formula & symmetry & theory & enthalpy of formation [eV atom⁻¹] \\
\hline
BaNiZnF$_6$ & P312 & LDA & -2.75 \\
MgTaCu$_2$ & P4/mmm & mBEEF & 0.01 \\